Q: What does RPBE on r²SCAN geometries give for Mo migration by the vacancy mechanism in Nb4N3 (I4/mmm) (on Nb's site, paired with a vacancy of Nb, rich limits set by the pure elements or spontaneous vacancies, ignoring other compounds) (remark: the same calculation in r2SCAN missed its lab check; diffusion in real samples may be far faster)?
A: The activation energy of diffusion with equilibrium vacancies (Nb-rich) is 4.76 eV and the activation energy of diffusion with equilibrium vacancies (N-rich) is 3.39 eV.

Q: What does r2SCAN give for manganese diffusion by exchange with a vacancy in niobium mononitride (NbN) (P-6m2, no. 187) (at a Nb lattice site with a paired Nb vacancy, rich limits bounded by the pure elements or by spontaneously forming vacancies, no competing compounds included) (remark: this method missed its lab check; diffusion in real samples may be far faster)?
A: The activation energy of diffusion with equilibrium vacancies (Nb-rich) is 6.02 eV and the activation energy of diffusion with equilibrium vacancies (N-rich) is 3.37 eV.

Task: estimate the r2SCAN result for tantalum diffusion by exchange with a vacancy in vanadium mononitride (VN) (P-6m2, no. 187) (at a V lattice site with a paired V vacancy, rich limits bounded by the pure elements or by spontaneously forming vacancies, no competing compounds included) (remark: this method missed its lab check; diffusion in real samples may be far faster).
Answer: activation energy of diffusion with equilibrium vacancies (V-rich) 7.16 eV and activation energy of diffusion with equilibrium vacancies (N-rich) 4.45 eV

Q: What does r2SCAN give for copper diffusion by exchange with a vacancy in Ru2Al3 (I4/mmm, no. 139) (at a Ru lattice site with a paired Ru vacancy, rich limits bounded by the pure elements or by spontaneously forming vacancies, no competing compounds included) (remark: this method missed its lab check; an upper bound; diffusion in real samples may be far faster)?
A: The activation energy of diffusion with equilibrium vacancies (Ru-rich) is 5.65 eV and the activation energy of diffusion with equilibrium vacancies (Al-rich) is 3.73 eV.

Q: What does optB86b-vdW on r²SCAN geometries give for Hf migration by the vacancy mechanism in TiC (Fm-3m) (on Ti's site, paired with a vacancy of Ti, rich limits set by the pure elements or spontaneous vacancies, ignoring other compounds) (remark: the same calculation in r2SCAN missed its lab check; a lower path may be missing; diffusion in real samples may be far faster)?
A: The activation energy of diffusion with equilibrium vacancies (Ti-rich) is 10.95 eV and the activation energy of diffusion with equilibrium vacancies (C-rich) is 10.09 eV.

Q: What does r2SCAN give for aluminum vacancy diffusion in ScAl (Pm-3m, no. 221) (self-diffusion, chemical potentials bounded by the elemental phases or spontaneous vacancy formation, competing compounds not considered) (remark: this method missed its lab check; the whole cell distorts, so it may depend on the cell's size; an upper bound; diffusion in real samples may be far faster)?
A: The activation energy of diffusion with equilibrium vacancies (Sc-rich) is 3.18 eV and the activation energy of diffusion with equilibrium vacancies (Al-rich) is 4.17 eV.

Q: What does RPBE on r²SCAN geometries give for Ta migration by the vacancy mechanism in AuAl2 (Fm-3m) (on Al's site, paired with a vacancy of Al, rich limits set by the pure elements or spontaneous vacancies, ignoring other compounds) (remark: the same calculation in r2SCAN missed its lab check; diffusion in real samples may be far faster)?
A: The activation energy of diffusion with equilibrium vacancies (Au-rich) is 1.89 eV and the activation energy of diffusion with equilibrium vacancies (Al-rich) is 2.52 eV.

Task: estimate the PBEsol on r²SCAN geometries result for lithium diffusion by exchange with a vacancy in tantalum metal (Ta) (Im-3m, no. 229) (replacing tantalum, with a tantalum-site vacancy as its partner) (remark: the same calculation in r2SCAN missed its lab check on differences between solutes).
Answer: activation energy of diffusion with equilibrium vacancies 3.85 eV and activation energy of diffusion at a fixed vacancy concentration 0.58 eV

Q: What does optB86b-vdW on r²SCAN geometries give for manganese diffusion by exchange with a vacancy in hafnium metal (Hf) (P6_3/mmc, no. 194) (replacing hafnium, with a hafnium-site vacancy as its partner) (remark: the same calculation in r2SCAN missed its lab check on differences between solutes)?
A: The activation energy of diffusion with equilibrium vacancies is 3.20 eV and the activation energy of diffusion at a fixed vacancy concentration is 0.88 eV.

Q: What does r2SCAN give for magnesium diffusion by exchange with a vacancy in Mo3Al (Pm-3n, no. 223) (at a Mo lattice site with a paired Mo vacancy, rich limits bounded by the pure elements or by spontaneously forming vacancies, no competing compounds included) (remark: this method missed its lab check; an upper bound; diffusion in real samples may be far faster)?
A: The activation energy of diffusion with equilibrium vacancies (Mo-rich) is 6.15 eV and the activation energy of diffusion with equilibrium vacancies (Al-rich) is 5.81 eV.

Task: estimate the r2SCAN result for molybdenum diffusion by exchange with a vacancy in rhodium aluminide (RhAl) (Pm-3m, no. 221) (at an Al lattice site with a paired Al vacancy, rich limits bounded by the pure elements or by spontaneously forming vacancies, no competing compounds included) (remark: this method missed its lab check; diffusion in real samples may be far faster).
Answer: activation energy of diffusion with equilibrium vacancies (Rh-rich) 3.07 eV and activation energy of diffusion with equilibrium vacancies (Al-rich) 4.85 eV

Task: estimate the r2SCAN result for rhodium diffusion by exchange with a vacancy in niobium(IV) carbide (NbC) (Fm-3m, no. 225) (at a Nb lattice site with a paired Nb vacancy, rich limits bounded by the pure elements or by spontaneously forming vacancies, no competing compounds included) (remark: this method missed its lab check; diffusion in real samples may be far faster).
Answer: activation energy of diffusion with equilibrium vacancies (Nb-rich) 7.15 eV and activation energy of diffusion with equilibrium vacancies (C-rich) 7.09 eV

Task: estimate the optB86b-vdW on r²SCAN geometries result for Cd migration by the vacancy mechanism in ZrC (Fm-3m) (on Zr's site, paired with a vacancy of Zr, rich limits set by the pure elements or spontaneous vacancies, ignoring other compounds) (remark: the same calculation in r2SCAN missed its lab check; an upper bound; a lower path may be missing; diffusion in real samples may be far faster).
Answer: activation energy of diffusion with equilibrium vacancies (Zr-rich) 9.46 eV and activation energy of diffusion with equilibrium vacancies (C-rich) 8.27 eV

Q: What does RPBE on r²SCAN geometries give for Ru migration by the vacancy mechanism in NiAl (Pm-3m) (starting from Ru on Al's site and a vacancy of Al, whose lowest pair has Ru moved to Ni's site, rich limits set by the pure elements or spontaneous vacancies, ignoring other compounds) (remark: the same calculation in r2SCAN missed its lab check; a lower, disordered structure isn't counted; an upper bound; diffusion in real samples may be far faster)?
A: The activation energy of diffusion with equilibrium vacancies (Ni-rich) is 2.41 eV and the activation energy of diffusion with equilibrium vacancies (Al-rich) is 3.45 eV.

Task: estimate the RPBE on r²SCAN geometries result for K migration by the vacancy mechanism in Ti2AlC (P63/mmc) (on Al's site, paired with a vacancy of Al) (remark: the same calculation in r2SCAN missed its lab check; a structure wasn't relaxed in its final electronic state; diffusion in real samples may be far faster).
Answer: activation energy of diffusion with equilibrium vacancies (against bulk Al) 3.23 eV

Q: What does r2SCAN give for zirconium diffusion by exchange with a vacancy in divanadium nitride (V2N) (P-31m, no. 162) (at a V lattice site with a paired V vacancy, rich limits bounded by the pure elements or by spontaneously forming vacancies, no competing compounds included) (remark: this method missed its lab check; diffusion in real samples may be far faster)?
A: The activation energy of diffusion with equilibrium vacancies (V-rich) is 5.08 eV and the activation energy of diffusion with equilibrium vacancies (N-rich) is 3.44 eV.